DFT results

Y at the Σ13 (431)[-111] symmetric tilt grain boundary in bcc Mo, one solute atom per 1.01 nm²
functional: DFT (r2SCAN)
remark: this method missed its lab check
segregation energy at the most stable site, relative to a substitutional site in bulk Mo (negative = favorable segregation): -1.67 eV

Pd at the coincidence interface of Mo(110) with β-Si3N4(0001), one solute atom per 1.05 nm², matched at 15:2 surface cells, rotated by 19.5°, Si3N4 strained by 3.6% and 1.5%
functional: DFT (r2SCAN)
remark: not checked against measurements; an idealized interface, with no sites tried inside the Si3N4
segregation energy at the most stable site, relative to a substitutional site in bulk Mo (negative = favorable segregation): -1.78 eV